First-principles data

| Crystal | Symmetry | System | Theory | Remark | Result |
|---|---|---|---|---|---|
| monoclinic ZrAl3 | C2/m | Sc-on-Zr substitution, sublattice concentration 1/8 | DFT-PBEsol | - | DOS near E_F (about ±0.4 eV) 0.263 states/eV per atom |
| tetragonal Pt9InSn2 | P4/mmm | neutral Sn monovacancy, supercell of 24 atoms | SCAN+rVV10 | - | DOS near E_F (about ±0.4 eV) 0.597 states/eV per atom |
| MgPd2Cu | - | (110)-oriented film, ~11 Å thick | OFR2 | - | DOS near E_F (about ±0.2 eV) 0.266 states/eV per atom |
| orthorhombic ScIrAl2(0 0 1) slab | Cmcm | thickness t = 10.5 Å | TM | - | computed band-gap energy 0.00 eV |
| TiAgIn | - | (11-20)-oriented film, approximately 9 Å thick, with Mg on the outermost Ag sites | PBEsol+DMFT | - | computed band-gap energy 0.00 eV |
| tetragonal Pt3AuZn4 | P4/mmm | - | SevenNet-l3i5 (machine-learned potential) | - | volume per atom 15.1 Å^3/atom |
| Ag3Zn3In | P63/m | neutral Zn-on-Ag antisite, 28-atom cell | DFT-HSE06 | doubtful | DOS near E_F (about ±0.4 eV) 0.204 states/eV per atom |
| In4Ga2As3Sb3 | P1 | neutral In-on-As antisite (site 3 of 3), 36-atom cell, from the pure elements | DFT-HSE06 | doubtful: it includes the strain energy of another functional's geometry | defect formation enthalpy ΔH_f 2.45 eV |
| tetragonal Mg2CdZn2Te5 | I-4m2 | Ag-on-Mg substitution, sublattice concentration 1/10 | DFT-PBEsol | - | substitutional energy 2.25 eV |
| cubic VRh3 | Pm-3m | Si-on-vanadium substitution, sublattice concentration 1/8 | DFT-PBEsol | - | DOS near E_F (about ±0.4 eV) 0.714 states/eV per atom |
| Ca4GeS5 | I4 | - | DFT-r2SCAN | - | lattice parameter a 8.971 Å; cell length c 5.690 Å; ρ 2.852 g/cc; mean nearest-neighbour (NN) spacing 2.739 Å; smallest interatomic separation 2.397 Å |
| orthorhombic MnCu6Ga | Amm2 | Co-on-Cu substitution (site 2 of 4), sublattice concentration 1/24 | DFT-r2SCAN | - | substitutional energy 0.34 eV |
| Sc2Pd2Ag | P4/mbm | neutral Sc vacancy, 30-atom cell, from the pure elements | DFT-PBEsol | doubtful | defect formation enthalpy ΔH_f 2.57 eV |
| orthorhombic NbWMoCo5 | Amm2 | neutral Mo monovacancy, supercell of 32 atoms | DFT-PBEsol | - | DOS near E_F (about ±0.4 eV) 1.110 states/eV per atom; M_tot per cell 0.001 μB; maximum spin magnetic moment on a single atom 0.000 μB |
| rhombohedral YNi2CuGa4(10-10) slab | R-3m | thickness t = 5.8 Å | N12 | - | computed band-gap energy 0.00 eV |
| monoclinic InGaAlP3 | P2_1 | neutral P on the Ga site, supercell of 24 atoms | DFT-r2SCAN | - | mean outward displacement of first-shell atoms from the defect site 0.029 Å; largest displacement of a host atom 0.408 Å |
| hexagonal Y3NiZn2Al3 | P-62m | neutral interstitial He atom, supercell of 27 atoms | DFT-r2SCAN | - | DOS near E_F (about ±0.4 eV) 0.541 states/eV per atom |
| BSe | P-3m1 | sheet, 2 layers | EV93 | - | electron affinity χ 2.26 eV |
| cubic Cs2GeBr6 | Fm-3m | - | HSE03 | - | computed E_g (direct) 1.950 eV |
| tetragonal TiCuSb | I4/mmm | neutral native Cu interstitial, supercell of 30 atoms | DFT-r2SCAN | - | largest displacement of a host atom 1.140 Å |
| Mg3Rh3In | R-3m | - | DFT-r2SCAN | - | lattice parameter a 8.806 Å; cell length c 5.361 Å |
| monoclinic KHTeOF4 | P2_1 | neutral F monovacancy (site 3 of 4), 32-atom host supercell, chemical potentials taken from the elemental phases | DFT-r2SCAN | - | defect formation enthalpy ΔH_f 4.62 eV |
| rhombohedral BaSrLa2CoTe2O12 | R3 | - | DFT-PBEsol | - | volume per atom 13.2 Å^3/atom |
| orthorhombic WMoGe2Si2 | Amm2 | - | HISS | - | computed band-gap energy 0.00 eV |
| hexagonal ZrNbRuC | P-6m2 | W-on-Nb substitution, sublattice concentration 1/8 | DFT-HSE06 | - | DOS near E_F (about ±0.4 eV) 0.499 states/eV per atom |
| tetragonal NaZnAsO4 | I-4 | Sb-on-Zn substitution, sublattice concentration 1/5 | DFT-r2SCAN | - | M_tot per cell 1 μB; maximum spin magnetic moment on a single atom 0.232 μB |
| monoclinic K2PbSSe(0 1 0) slab | P2_1/m | thickness t = 6.5 Å | HISS | - | computed band-gap energy 3.00 eV |
| cubic PuPt2 | Fd-3m | neutral Pu monovacancy, supercell of 24 atoms | DFT-PBEsol | - | DOS near E_F (about ±0.4 eV) 2.267 states/eV per atom; spin polarization near the Fermi level 75.40 %; M_tot per cell 35.79 μB; maximum spin magnetic moment on a single atom 4.931 μB |
| tetragonal Pd8In | I4/mmm | - | DFT-HSE06 | - | DOS near E_F (about ±0.2 eV) 0.796 states/eV per atom |
| trigonal PtSeTe | P3m1 | neutral Te monovacancy (site 4 of 4), 36-atom host supercell, chemical potentials taken from the elemental phases | r2SCAN+rVV10 | - | defect formation enthalpy ΔH_f 1.68 eV |
| monoclinic Hg4Zn6SeSTe8 | Cm | - | DFT-HSE06 | doubtful: it includes the strain energy of another functional's geometry | ΔE_mix vs. R3m Hg2Zn3SeTe4 and R3m Hg2Zn3STe4 -0.088 meV atom⁻¹ |
| RhNbO4 | - | (001)-oriented film, ~13 Å thick, indexed on the ordered crystal's axes | HISS+SOC | - | computed band-gap energy 2.73 eV |